First-principles data

| compound | symmetry | system | method | remark | result |
|---|---|---|---|---|---|
| BaMn2PAs | I4mm | (100) surface, 3.8 Å film | HSE06 | doubtful: it includes the strain energy of another functional's geometry | surface energy 0.69 J/m2 |
| GeSi$_{5}$ | C2, No. 5 | neutral Ge-on-Si antisite defect (GeSi) (site 1 of 6), 48-atom cell, Ge-rich growth conditions | PBEsol | - | defect formation energy 0.03 eV |
| Hf3Zr3GaBi2 | P-62m | - | MACE-MPA-0 (machine-learned potential) | - | volume 22.3 Å³/atom |
| MoNbS$_{2}$Se$_{2}$ | P$\bar{1}$, No. 2 | neutral Nb vacancy (VNb), 24-atom simulation cell | r²SCAN+rVV10 | - | mean outward shift of the defect site's first shell of neighbours 0.090 Å; largest shift of a host atom 0.625 Å |